Simulation summary

Compound, Space group, Functional, Result
Ba₆Pd₂O, "P2₁/c, No. 14", r²SCAN, cell volume per atom 37.5 Å3/atom
Ag₆TaVSe₈, "P4̄m2, No. 115", HSE, calculated band gap Eg 1.67 eV
CaMnSnBr₆, "P3̄1c, No. 163", HSE, calculated band gap Eg 3.53 eV
La₆CoIn₂, "C2/m, No. 12", r²SCAN, main component Vzz of the EFG tensor at Co 9.30 ×10²¹ V/m²; Co quadrupolar asymmetry parameter ηQ 0.00; magnitude of the Co quadrupole coupling constant 94.5 MHz; Co NQR frequency ν_NQR (highest line) 20.2 MHz; main component Vzz of the EFG tensor at In 0.38 ×10²¹ V/m²; In quadrupolar asymmetry parameter ηQ 0.08